Simulation summary

r²SCAN on HSE06 geometries predicts that an Al atom occupying a Hf lattice site paired with a missing O atom (AlHf–VO) in orthorhombic HfO2 (#29) (charge 0, spin 1/2, on the O site with 4 Hf at a mean 2.18 Å, about C1 symmetry, nucleus: Hf with 7 O at 2.06 to 2.25 Å, 3.75 Å from the atom with the most spin) (remark: hardly checked against measurements for such a metal; the electron may be partly the host's own; the orbital term is left out, and may be large; the isotropic part lacks core polarization) has an isotropic hyperfine coupling constant of ¹⁷⁷Hf of 15.0 MHz and a ¹⁷⁷Hf dipolar HFC A_dip (A∥ = A_iso + 2A_dip) of 0.57 MHz.